Formula; System; Theory; Remark; Result
substitutional N on an O site near the amorphous HfO2/amorphous InGaZn4O7 interface; 0.8 Å deep in the a-InGaZn4O7 layer measured from interface 2, bonded to 1 Hf, 1 In and 2 Zn; HSE06; "one site in one model; a metastable level; the glass itself may hold the carrier; includes a wider rearrangement of the stack; not converged with the cell's size; this method missed its lab check; includes rebonding"; "vertical CTL (+1 → +2) referenced to the VBM of a-InGaZn4O7 0.41 eV; reorganization energy in the final charge state, q = +1 → +2 1.92 eV; configuration-coordinate difference ΔQ between the +2 and +1 charge states 22.6 amu^½ Å"
anatase titania; Ge_Ti, M_tot = 1 μ_B at q = +1, M_tot = 0 μ_B at q = 0; HISS; such barriers missed their lab check, and real ones can be far lower; classical electron-capture energy barrier from the crossing of the configuration-coordinate curves, initial charge +1 0.41 eV